Computed values

Zr5Ta (space group P-62m)
functional: optB88-vdW
density of states within about 0.2 eV of the Fermi level: 1.348 states/eV per atom

hexagonal NiWP (space group P-62m)
functional: OFR2
remark: doubtful: the average over energy may be far from the value at the Fermi level itself, and can even change the other way
density of states within about 0.2 eV of the Fermi level: 0.682 states/eV per atom

trigonal Fe7Mn2 (space group P-31m)
functional: HSEsol
remark: not the ground state; doubtful
density of states within about 0.2 eV of the Fermi level: 0.929 states/eV per atom

Y2Pt2Te (space group P-6m2), on the lattice of Y2Ni2Te
functional: r2SCAN+rVV10
density of states within about 0.2 eV of the Fermi level: 0.388 states/eV per atom

monoclinic ordered Pt3Si0.5Ge1.5 (space group C2/m), -0.8% [100] uniaxial strain
functional: DFT (PBEsol)
density of states within about 0.2 eV of the Fermi level: 0.376 states/eV per atom
energy relative to the unstrained cell: 0.419 meV/atom
uniaxial stress, positive in tension: -1.107 GPa

orthorhombic Sn2TlPtBa (space group Imm2)
functional: r2SCAN meta-GGA
density of states within about 0.2 eV of the Fermi level: 0.425 states/eV per atom

Pt3GeSi2 (space group Cm)
functional: vdW-DF3-opt2
density of states within about 0.2 eV of the Fermi level: 0.381 states/eV per atom

CaF2-type Al2Pt, shear strain of +3.38% between the [001] and [110] directions
functional: vdW-DF-cx
density of states within about 0.2 eV of the Fermi level: 0.396 states/eV per atom
mean Fermi velocity: 9.794 10⁵ m/s
energy relative to the unstrained cell: 2.842 meV/atom
shear stress: 1.479 GPa